optB88-vdW predicts that tetragonal MnFeCo3Ni3 in #99 has a density of electronic states g(E) within roughly 0.2 eV on either side of the Fermi level of 1.248 states/eV per atom, a spin polarization P close to the Fermi level of 2.13 % and a max. atomic spin moment ms of 2.598 μB.
r2SCAN+D3(BJ)-ATM gives Zr3Se2 in I4/mmm (at 3 GPa) a density of electronic states g(E) within roughly 0.2 eV on either side of the Fermi level of 0.341 states/eV per atom.
PBEsol+SOC predicts that trigonal Cr2PdTe6 in #162 has a density of electronic states g(E) within roughly 0.2 eV on either side of the Fermi level of 0.442 states/eV per atom, a max. atomic spin moment ms of 2.663 μB and a magnitude of the largest atomic orbital magnetic moment of 0.012 μB.
rev-vdW-DF2 predicts that Ti2SiN in R-3m (on the lattice of Ti2GeN) has a density of electronic states g(E) within roughly 0.2 eV on either side of the Fermi level of 0.723 states/eV per atom and an avg. Fermi velocity vF of 3.792 10⁵ m/s.
optPBE-vdW predicts that tetragonal Np2Rh2In in #127 has a density of electronic states g(E) within roughly 0.2 eV on either side of the Fermi level of 2.483 states/eV per atom, a spin polarization P close to the Fermi level of 75.03 % and a max. atomic spin moment ms of 3.504 μB.
SOGGA gives monoclinic Rh3Co4Ni in #6 a density of electronic states g(E) within roughly 0.2 eV on either side of the Fermi level of 1.415 states/eV per atom, a spin polarization P close to the Fermi level of -18.71 % and a max. atomic spin moment ms of 1.811 μB.
hybrid DFT (HSE06) predicts that tetragonal TaFeNi2 in #123 (remark: doubtful: the cell isn't fully relaxed) has a density of electronic states g(E) within roughly 0.2 eV on either side of the Fermi level of 0.291 states/eV per atom, a spin polarization P close to the Fermi level of -79.73 %, an elastic stiffness c11 of 49.30 GPa, an elastic stiffness c12 of -26.40 GPa, an elastic stiffness c13 of 291.5 GPa and an elastic stiffness c33 of 216.5 GPa.
SCAN predicts that rhombohedral CaNiSi2 in #166 has a density of electronic states g(E) within roughly 0.2 eV on either side of the Fermi level of 0.279 states/eV per atom and an avg. Fermi velocity vF of 7.223 10⁵ m/s.
HSE03 predicts that monoclinic Fe3Ni7 in #12 (+4.5% (001) biaxial strain, out-of-plane dimension fixed) has a density of electronic states g(E) within roughly 0.2 eV on either side of the Fermi level of 0.233 states/eV per atom, a spin polarization P close to the Fermi level of 4.58 % and a max. atomic spin moment ms of 3.544 μB.
hybrid DFT (HSE06) gives B2 Mo0.5W0.5 a density of electronic states g(E) within roughly 0.2 eV on either side of the Fermi level of 0.422 states/eV per atom and an avg. Fermi velocity vF of 6.601 10⁵ m/s.
WC gives tetragonal CuZrP2 in #129 (pressurized to 1.5 GPa) a density of electronic states g(E) within roughly 0.2 eV on either side of the Fermi level of 0.330 states/eV per atom.
hybrid DFT (HSE06) gives Ti2PSn in P63/mmc a density of electronic states g(E) within roughly 0.2 eV on either side of the Fermi level of 0.687 states/eV per atom.
DFT (PBEsol) predicts that cubic Cr3Pd in #223 has a density of electronic states g(E) within roughly 0.2 eV on either side of the Fermi level of 1.440 states/eV per atom, an arithmetic mean of the Voigt and Reuss shear moduli of 67.08 GPa, a polycrystalline Young's modulus (Hill) of 185.2 GPa, an elastic stiffness c11 of 423.9 GPa, an elastic stiffness c12 of 176.5 GPa and an elastic stiffness c44 of 43.41 GPa.
DFT (r2SCAN) predicts that orthorhombic La4RuNi3 in #25 (remark: doubtful: it relaxed to a cell whose proportions differ from the given one's by over 8%) has a density of electronic states g(E) within roughly 0.2 eV on either side of the Fermi level of 0.692 states/eV per atom, an arithmetic mean of the Voigt and Reuss shear moduli of 12.42 GPa, a polycrystalline Young's modulus (Hill) of 34.71 GPa, a Hill-averaged Poisson ratio of 0.397, a longitudinal sound speed in the polycrystalline material of 3.106 km s⁻¹ and a transverse wave speed cT in a polycrystalline solid of 1.282 km s⁻¹.
DFT (PBEsol) gives Nb4InGaC2 in P-6m2 (-2.4% biaxial strain in the (0001) plane) a density of electronic states g(E) within roughly 0.2 eV on either side of the Fermi level of 0.422 states/eV per atom, an energy relative to the unstrained structure of 17.53 meV atom⁻¹ and an average in-plane normal stress (+ tensile, − compressive) of -8.052 GPa.
DFT (LDA) predicts that 1T-NbTe2 in P-3m1 (-2.4% uniaxial strain along [11-20]) has a density of electronic states g(E) within roughly 0.2 eV on either side of the Fermi level of 0.681 states/eV per atom and an avg. Fermi velocity vF of 4.334 10⁵ m/s.